Computed values

- B1 AlP: PBEsol density 3.015 g/cm³, mean distance to the nearest neighbour 2.518 Å, lattice constant a 5.036 Å, shortest distance from Al to another atom 2.518 Å; vs experimental value: AlP (cubic, F-43m): density 2.4 g/cm³ (300 K)
- rhombohedral NbO4Si (R-3m, #166): PBE density 5.475 g/cm³, mean distance to the nearest neighbour 1.934 Å, lattice constant a 3.549 Å, lattice constant c 15.43 Å, mean distance from the Si site to its 8 nearest neighbours 2.044 Å
- TiPdZn2 (Fm-3m), +1.6% uniaxial strain along [110]: PBEsol density 8.364 g/cm³, mean distance to the nearest neighbour 2.631 Å, shortest distance from Zn to its first shell of neighbours 2.631 Å, longest distance from Zn to its first shell of neighbours 2.648 Å, mean transverse strain -0.547 %
- monoclinic magnesium lead zinc sulfide (Mg3Pb3Zn2S8) (C2/m, #12): r²SCAN density 5.360 g/cm³, mean distance to the nearest neighbour 2.590 Å, lattice constant a 25.16 Å, lattice constant b 3.784 Å, lattice constant c 7.082 Å, β of the conventional cell 96.15 °
- orthorhombic GePdPtSi (Pmn2_1, #31): PBEsol density 10.86 g/cm³, mean distance to the nearest neighbour 2.448 Å, lattice constant a 3.581 Å, lattice constant b 5.696 Å, lattice constant c 6.033 Å, mean distance from the Pd site to its 10 nearest neighbours 2.696 Å
- hexagonal Br3La: PBE density 4.867 g/cm³, mean distance to the nearest neighbour 3.102 Å, lattice constant a 8.145 Å, lattice constant c 4.497 Å, mean distance from the Br site to its 11 nearest neighbours 3.514 Å; vs experimental value: density 5.1 g/cm³ (hexagonal, 298 K), a = 7.971, c = 4.522 Å
- trigonal AsIn2N (P3m1, #156): PBEsol density 6.217 g/cm³, mean distance to the nearest neighbour 2.290 Å, lattice constant a 3.865 Å, lattice constant c 6.577 Å, mean distance from the In site to its first shell of neighbours 2.262 Å
- YCl (Pm-3m): r²SCAN+D3(BJ) density 5.110 g/cm³, mean distance to the nearest neighbour 2.972 Å, lattice constant a 3.432 Å, shortest distance from Y to another atom 2.972 Å